Simulation summary

Task: estimate the r2SCAN meta-GGA result for rhombohedral AgTePSe in R3m (remark: doubtful: the gap is so narrow that the bands may be inverted).
Answer: hole mass (harmonic mean over directions) 0.054 m_e